Calculated properties

According to transition-state theory on r²SCAN+rVV10, H2O adsorbed on a full inhibitor layer of (dimethylamino)trimethylsilane (bound by SiMe3(NMe2) → SiC5H14N* + ½ H2; 1.9 per nm²) on clean ruthenium (0001) surface (1.57 nm² cell) (remark: this method missed its lab check on layers' densities and losses) has a Arrhenius activation energy of molecular desorption (250 °C) of 0.47 eV, a log10 of the prefactor of molecular desorption in s⁻¹ (250 °C) of 15.8, a log10 of the rate constant of molecular desorption in s⁻¹ (150 °C) of 10.2, a log10 of the rate constant of molecular desorption in s⁻¹ (250 °C) of 11.3, a log10 of the rate constant of molecular desorption in s⁻¹ (350 °C) of 12.0 and a log10 of the rate constant of molecular desorption in s⁻¹ (450 °C) of 12.5.

At the harmonic transition-state theory on optB88-vdW//rev-vdW-DF2 level, the reaction SiI4* → SiI3* + I* on Si-terminated TiSi(210) (axes b < c < a) (remark: the same calculation in rev-vdW-DF2 missed its lab check on barriers; an adsorbate has partly split; it probably has a faster way to split) shows a log10 of the forward rate constant in s⁻¹ (200 °C) of 11.6, a log10 of the forward rate constant in s⁻¹ (300 °C) of 11.7, a log10 of the forward rate constant in s⁻¹ (400 °C) of 11.8 and a log10 of the backward rate constant in s⁻¹ (300 °C, per site at unit coverages) of 8.9.

At the B2GP-PLYP-D3(BJ)//ωB97X-D3(BJ) level, the gas-phase dissociative ionization e⁻ + Zn(CH2SiMe3)Cl → Zn(CH2SiMe3) + Cl⁺ + 2 e⁻ (remark: not checked against measurements) shows a thermochemical threshold energy at 0 K of 17.50 eV.

According to r²SCAN+rVV10, antipolar orthorhombic (Pbca) ZrO2 with Al on 6.25% of the cation sites and compensating vacancies on 1.56% of the O sites (clamped to the polar phase's (111) plane at +2% biaxial strain, in its own lowest orientation, one quasi-random Zr30Al2O63 cell) (remark: not checked against measurements) has a shortest edge of the pseudocubic cell of 5.090 Å, a middle edge of the pseudocubic cell of 5.109 Å and a longest edge of the pseudocubic cell of 5.279 Å.

According to PBEsol ΔSCF on r²SCAN+rVV10 geometries, an O atom (bonded to H and C, and to Al of the surface) of intact adsorbed MeOH on amorphous Al₂O₃ surface with OH at an areal density of 7.2 nm⁻² (coverage 0.90 per nm²) (remark: one small patch, and a learned potential made the glass; the surface is metastable, as it has a lower form) has a core-level O 1s binding energy (from the vacuum level of the adsorbate-free surface, calibrated to one measured line) of 539.86 eV and a core-level O 1s binding-energy shift (relative to the substrate's own line) of 3.81 eV.

According to B2GP-PLYP-D3(BJ)//ωB97X-D3(BJ), the gas-phase dissociation IrOF → IrO + F (remark: not checked against measurements; a ground state's spin is unsure) has a bond dissociation energy at 0 K of 5.35 eV.

According to RPBE ΔSCF on r²SCAN+rVV10 geometries, an F atom (bonded to C; one of 2 alike) of intact adsorbed CF2 on Ir(111), with a quarter layer of O in fcc hollows (2×2) (coverage 0.98 per nm²) (remark: not checked against measurements; at best metastable, as a reacted form is lower) has a core-level F 1s binding-energy shift (relative to F bonded to C in gaseous CF2, after adding the adsorbate-free surface's work function) of -3.11 eV.

At the DD-RSH-CAM level, Co_Ge in diamond-cubic Ge (remark: a charge may not be stable; a further charge may be stable; this method missed its lab check) shows a lowest stable charge of -2 e.